First-principles data

crystal & symmetry & system & theory & result \\
\hline
In1 Ir2 U2 & P4/mbm, No. 127 & - & GGA-PBEsol & DOS within ~0.4 eV of EF 2.257 states/eV per atom; near-EF spin polarization 23.43 %; maximum local spin moment 0.445 μ_B \\
V2CS2 & P-3m1 & neutral C vacancy, 35-atom cell & DFT-LDA & DOS within ~0.4 eV of EF 0.492 states/eV per atom \\
Ni2 Rh5 & I4/mmm, No. 139 & neutral vacant nickel site, 35-site supercell & r2SCAN meta-GGA & DOS within ~0.4 eV of EF 1.312 states/eV per atom; near-EF spin polarization -14.16 %; net μ_spin per cell 13.76 μ_B; maximum local spin moment 0.953 μ_B \\
SrAs3 & C2/m & Ge substituting for As (6-fold site), 8.33% Ge & rMS-RPBEl & DOS within ~0.4 eV of EF 0.155 states/eV per atom \\